a parallel bilayer of MoSi2N4 with its upper layer shifted 1/6 of the cell's long diagonal from AbBcBbA AbBcBbA stacking (under a vertical pressure of 8 GPa, sites lettered from the bottom, anions in capitals, AbBcBbA BcCaCcB is at 1/3) was studied in r2SCAN+rVV10 (remark: not checked against measurements), where its energy (enthalpy) relative to AbBcBbA BcCaCcB stacking equals 114.63 meV per unit cell, its distance from the top atomic plane of the lower layer to the bottom atomic plane of the upper layer equals 2.788 Å and its electrostatic potential offset between vacuum plateaus (top minus bottom) equals 95.4 mV. Within r2SCAN+rVV10, a parallel bilayer of WSi2N4 in AbBcBbA AbBcBbA stacking (under a vertical pressure of 1 GPa, sites lettered from the bottom, anions in capitals) (remark: not checked against measurements) is found to have an energy (enthalpy) relative to AbBcBbA BcCaCcB stacking of 85.95 meV per unit cell and a distance from the top atomic plane of the lower layer to the bottom atomic plane of the upper layer of 3.362 Å.